Computed values

RbCuPuCl5 [C2/c, monoclinic]
functional: r2SCAN+U
nearest neighbours (Cu–Cl): 2.31 Å
nearest neighbours (Pu–Cl): 2.73 Å
nearest neighbours (Rb–Cl): 3.20 Å